Calculations on Ag$_{2}$N$_{2}$C$_{2}$SO (Pm) with DFT-LDA (remark: doubtful: it includes the strain energy of another functional's geometry) yield a mixing enthalpy with respect to P21/m AgNCO and P21/m AgNCS of 30.2 meV atom⁻¹.